- V5Fe5Si6 in Amm2: r2SCAN volume per atom 12.1 Å³ per atom
- Ag6Sn in R-3m, #166: r2SCAN volume per atom 18.2 Å³ per atom
- La2CuPtO6 in P21/c: r2SCAN volume per atom 12.6 Å³ per atom
- Ba6S5Cl in C2/m: r2SCAN+rVV10 volume per atom 32.3 Å³ per atom